Simulation summary

Q: What does DFT-r2SCAN give for the gold interstitial in α-quartz silicon dioxide (#154) (charge +1) (remark: such values missed their lab check)?
A: The initial-state chemical shift of the O 1s binding energy with respect to the defect-free host, averaged over 2 atoms located 2.1 Å from the center of the defect is 2.47 eV, the initial-state O 1s core-level binding energy shift relative to the pristine crystal, averaged over 2 atoms at 2.7 Å from the defect center (lower value of 2 inequivalent site types at that distance) is 1.10 eV, the oxygen 1s initial-state chemical shift in binding energy, referenced to the perfect lattice and averaged over the 2 atoms in the higher-valued of 2 distinct sets lying 2.7 Å from the centre of the defect is 1.17 eV, the initial-state chemical shift of the O 1s binding energy with respect to the defect-free host, averaged over 2 atoms located 3.2 Å from the center of the defect is 0.85 eV and the initial-state chemical shift of the oxygen 1s binding energy for one atom 3.5 Å from the centre of the defect, referenced to the perfect lattice is 0.78 eV.